Calculated properties

We ran rev-vdW-DF2//r²SCAN+rVV10 on the reaction SiH3CH3(g) → SiH2CH3* + H* (dissociative adsorption) at the two atoms of one dimer (bare Ge and bare Ge) on clean Ge(001)-2×1 with −1.5% in-plane biaxial strain (surface supercell of 2.48 nm²) (remark: not checked against measurements) and found that its binding energy before reaction (negative if bound) is -0.40 eV and its energy of reaction, from isolated reactants to product is -1.20 eV.
We ran r2SCAN on an excess Ni atom in non-crystalline AlN (charge -1 e, most stable site in each amorphous cell, cell-averaged) (remark: a learned potential made the glass; charge or spin leaves the guest in some cells) and found that its Bader charge on the Ni atom is -0.66 e and its total magnetic moment is 1 Bohr magnetons.
We ran rev-vdW-DF2 on SiH2Cl2 adsorbate on the Si-terminated (011) surface of IrSi (axis setting b < a < c) precovered with 8.9 Cl atoms per nm² (A = 1.57 nm²) (remark: this method missed its lab check on clean surfaces) and found that its E_ad (negative = bound) is -0.32 eV.
When gaseous FeC8H28N2Si4 in the saturated vapor over solid Fe2(C4H14NSi2)4 (C4H14NSi2 has SMILES C[SiH](C)[N-][SiH](C)C) (molecular solid, P-1, 1 f.u. per primitive cell) is calculated with r²SCAN+rVV10//rev-vdW-DF2 (remark: the same calculation in rev-vdW-DF2 missed its lab check on differences between like compounds; melting and decomposition are ignored; the crystal's bond lengths may be wrong, to judge by measurements), the gas-phase mole fraction at the 1 Torr saturation temperature is 0.39.
When one impact of a neutral 25 eV Ar atom on H/Si(111) at 1 ML on top Si sites with 7.8 H atoms per nm² swapped for Cl (incident along the surface normal, on a trajectory passing 1.72 Å from the Cl atom 2.1 Å above the top and 1.72 Å from the Si atom at the top, substrate at 0 K) is calculated with RPBE molecular dynamics (remark: not checked against measurements; one trajectory, not a mean), the maximum depth d_max of Ar below the topmost host atom (negative above it) is 2.37 Å and the max. target-atom recoil energy is 4.09 eV.
We ran PBEsol on HSE06 geometries on F on O's site next to F on O's site in ZrSiO4 [I41/amd] (charge +1, spin 1/2, about C2 symmetry, nucleus: Si with 4 O at 1.61 to 1.63 Å, 3.6 Å from the atom with the most spin, mean of 2 alike) (remark: this charge is never the stable one; the isotropic part lacks core polarization) and found that its isotropic part of the ²⁹Si hyperfine tensor is -0.38 MHz and its b(²⁹Si) (A∥ = a + 2b) is -0.89 MHz.
We ran r²SCAN+rVV10//rev-vdW-DF2 on the elementary step CH3OH* → CH2OH* + H* on N(CH3)2-covered Mo(110) with 4.5 preadsorbed N(CH3)2 per nm² (A = 1.12 nm²) (remark: the same calculation in rev-vdW-DF2 missed its lab check on clean surfaces' barriers; the layer rearranges into a higher form than its reference, and a lower one may exist; it binds differently on the clean surface) and found that its change in transition-state energy from the clean surface, with both energies relative to the gas is 0.56 eV.
When the reaction O-H* + O-B(OEt)2* → (O)2B(OEt)* + EtOH (later ligand exchange; following O-H* + B(OEt)3 → O-B(OEt)2* + EtOH; the grafted B is bonded to one O of the surface) on amorphous SiO2 with 4.1 OH per nm² (1.45 nm² cell) is calculated with RPBE//r²SCAN+rVV10 (remark: r2SCAN+rVV10 missed its lab check on barriers; one patch of a glass that a learned potential made), the energy barrier is 0.96 eV, the reverse activation barrier E_a,r with respect to the adsorbed products is 0.29 eV and the overall energy barrier including desorption (largest rise from any state to a subsequent one) is 0.96 eV.
When NH2 adsorbed on the Ir(111) surface with 1.2 preadsorbed Cp ligands per nm² (A = 1.61 nm²) is calculated with optB88-vdW//rev-vdW-DF2 (remark: the same calculation in rev-vdW-DF2 missed its lab check on clean surfaces), the formation energy with NH3(g) and H2(g) as reference states is -0.30 eV.
When the first intermediate in the aqueous cleavage of the Si-O bond of Si(CH3)2(OH)-OSi(OH)3 (a cluster model of a low-k organosilicate) by H2PO4⁻ (3 further explicit waters, etchant at 1 mol/L, associative path; at this point: adduct) is calculated with B3LYP-D4/C-PCM, the r(Si–O_leaving) is 1.758 Å.
When an excess B atom in non-crystalline Ta4N (initially placed in the largest voids and relaxed, averaged over sites) is calculated with PBEsol on r²SCAN geometries (remark: not checked against measurements; a learned potential made the glass), the solution energy relative to bulk B is -1.29 eV.
When thermal ALD of CoAl on Al/Co-terminated CoAl(110) from CoH(PF3)4, then Al(CH3)3, then H2 (doses: 10 Pa for 2 s then 100 Pa for 10 s then 100 Pa for 10 s, with 5 s purges) is calculated with a mean-field microkinetic model on optB88-vdW//rev-vdW-DF2 (worse than guessing on published processes) (remark: this model missed its lab check; growth from the precursor alone may be false; no growth of CoAl, with solid C favoured; that may be false, as this functional puts deposition too far uphill; not yet steady), the net Al GPC at 400 °C is 0.93 atoms/nm² and the net Co GPC at 400 °C is 0.050 atoms/nm².
When F-doped rutile GeO2 (P42/mnm) with 3.12% of the O sites substituted (2.2×10²¹ cm⁻³) (neutral dopants in a periodic supercell, undoped r2SCAN lattice parameters, without SOC) is calculated with r2SCAN (remark: not checked against measurements), the rms electron–defect scattering matrix element of the dopant multiplied by supercell volume Ω, for q = 0.90 Å⁻¹ at 1.89 eV from the conduction band edge is 31 eV Å³.
When RuCl3F + HF → RuCl2F2 + HCl (gas-phase protonolysis) is calculated with r²SCAN-D4//ωB97X-D3(BJ) (remark: the same calculation in ωB97M-V missed its lab check on activation energies; the saddle lies below the separated products; a ground state's spin is unsure), the activation enthalpy at 298 K (from separated reactants, quintet path) is -25.4 kJ/mol.
We ran r2SCAN on an O atom (bonded to 1 In and 2 Ga at 1.84 to 2.17 Å) in a-In-Ga-O (cation ratio In:Ga = 3:1) (defect-free, melt-quenched sample 7) (remark: such values missed their lab check; a learned potential made the glass) and found that its ¹⁷O QCC (C_Q) is 5.77 MHz and its quadrupolar asymmetry parameter η_Q is 0.34.
When gaseous SbCl2(OiPr) (name: dichloro(isopropoxo)antimony) is calculated with CCSD(T)//ωB97X-D3(BJ) (remark: not checked against measurements), the VIE is 10.49 eV, the EA (adiabatic) is 1.41 eV and the vertical photodetachment energy of the anion is 3.26 eV.
When an O atom (of a hydroxyl; neighbours Ga at 1.93 Å (which has 4 O), Zn at 2.00 Å (4 O), Ga at 2.29 Å (5 O); H at 0.968 Å; 0.97 Å from the defect) at interstitial H (charge +1; as a hydroxyl; nearest metals Ga at 2.5 Å, Zn at 2.5 Å, Ga at 2.7 Å, Ga at 3.4 Å and In at 3.4 Å) in amorphous InGaZnO4 generated with a cooling rate of 270 K/ps (1 eV broadening applied, energy calibrant: measured ZnO peak) is calculated with LAK with a full core hole on r²SCAN geometries (remark: not checked against measurements; a learned potential made the glass), the absolute height of the 1st of 2 peaks in the oxygen K-edge absorption spectrum is 1.40 Mb and the peak absorption cross section at the oxygen K edge (2nd peak out of 2) is 0.66 Mb.
We ran PBEsol on r²SCAN geometries on the point defect Ir_Al in niobium trialuminide (NbAl3) [I4/mmm, #139] (lowest-energy inequivalent site) (remark: not checked against measurements) and found that its Ir impurity formation energy, referenced to bulk Ir and bulk Al is 0.16 eV.
When a hydroxyl's O at interstitial H (charge +1) in amorphous In-Ga-Zn oxide (In:Ga:Zn = 2:1:1) is calculated with r²SCAN with a full core hole (remark: such values missed their lab check; a learned potential made the glass; some sites aren't minima in HSE06; some sites include a lasting rearrangement of the glass), the shift in the O K-edge onset energy relative to the same atom in the defect-free structure, highest value among 33 sites is 2.58 eV, the 1σ scatter of the energy shift of the O K-edge XAS onset over 33 sites is 0.30 eV, the site-averaged O K-edge onset shift ΔE_onset for O bonded to 2 In and 1 Zn (7 sites, relative to the same atom in the defect-free cell) is 1.66 eV, the edge-onset shift of the O K-edge X-ray absorption, same atom with versus without the defect, mean over 8 sites bonded to 3 In is 2.04 eV, the per-atom defect-induced shift of the O K-edge onset, averaged over the 4 O sites coordinated by 1 In, 1 Ga and 1 Zn is 1.89 eV and the site-averaged O K-edge onset shift ΔE_onset for O bonded to 1 In and 2 Zn (3 sites, relative to the same atom in the defect-free cell) is 1.79 eV.
We ran r2SCAN on an In atom (bonded to 7 O; to 6 O without the defect; 2.62 Å from the defect) at interstitial H (charge -1; as a hydroxyl; nearest metals Ga at 2.4 Å, In at 2.6 Å, Ga at 2.7 Å, Ga at 2.8 Å and Ga at 3.1 Å) in amorphous In-Ga oxide (In:Ga = 1:2) (remark: not checked against measurements; a learned potential made the glass; metals trap two of the electrons, and in HSE06 such forms are almost never as stable as charge +1; includes a lasting rearrangement of the glass; without the cell's charged background, about 0.2 eV higher per unit of positive charge; with the core hole its sign may differ) and found that its ΔE_B(In 1s, initial state) with respect to the pristine-film In average is 0.57 eV and its initial-state In 1s core-level shift (CLS) from the same atom's binding energy in the pristine structure is 0.00 eV.
We ran HSE06-D3(BJ)//r²SCAN+rVV10 with a CCSD(T) cluster correction on the etch step (*N)SiF3 + Cl(g) → *N• + SiClF3(g) (Cl• breaking the last Si-N back bond, from the Si side; once the site has reacted with 2 HF) on β-Si3N4(0001) facet functionalized with F at 6.0/nm² and NH at 6.0/nm² (cell area 1.50 nm²) (remark: not checked against measurements) and found that its desorption energy of the gaseous reaction product is 0.37 eV.
We ran r²SCAN ΔSCF on r²SCAN+rVV10 geometries on a surface Ge atom (bonded to Si and 3 Ge, and to W of the adsorbate; 1.7 Å below the adsorbate-free surface's top heavy atom) beside reacted WF6 (split into F5W (on Ge and Si) and F (on Si)) on clean Si0.5Ge0.5(100)-p(2×2) with buckled dimers (0.82 nm⁻² coverage) (remark: its lab check passed, but had no case like this; one random arrangement of the alloy; a 3p hole stands in for the 3d one; other products may be lower; less sure, as electrons probably drifted into a level that the hole pulls down) and found that its binding energy E_b of the germanium 3d5/2 level with respect to the vacuum level of the surface without adsorbates (calibrated to one measured line) is 34.06 eV, its E_B(Ge 3d5/2) − E_B(substrate Ge 3d5/2) is 0.15 eV and its Ge 3d5/2 final-state shift vs. the substrate line is -0.02 eV.
When an N atom (bonded to 2 C and Al) of intact adsorbed Al(NMe2)3 on amorphous HfO2 surface at a coverage of 6.7 OH per nm² (0.84 nm⁻² coverage) is calculated with PBEsol ΔSCF on r²SCAN+rVV10 geometries (remark: its lab check passed, but had no case like this; one small patch, and a learned potential made the glass; at best metastable, as a reacted form is lower), the binding energy E_b of the nitrogen 1s level with respect to the vacuum level of the surface without adsorbates (calibrated to one measured line) is 402.55 eV.
When an O atom (neighbours Zn at 1.95 Å (which has 4 O), In at 2.16 Å (5 O), In at 2.17 Å (6 O), In at 2.47 Å (5 O)) in amorphous In-Zn oxide (In:Zn = 5:1) (defect-free, quenched sample 5, 1 eV broadening, energy scale calibrated to ZnO's measured peak) is calculated with r²SCAN with half a core hole (remark: such values missed their lab check; a learned potential made the glass), the oxygen K-edge photoabsorption onset (defined by σ reaching 0.25 Mb) is 531.55 eV, the intensity-weighted mean energy of the O K-edge absorption (528–548 eV) is 538.28 eV, the 1st peak energy in O K-XANES (of 3 peaks) is 534.3 eV, the O K-edge absorption peak energy (2nd of 3 peaks) is 538.5 eV and the E_peak (O K-edge absorption, peak 3 of 3) is 546.4 eV.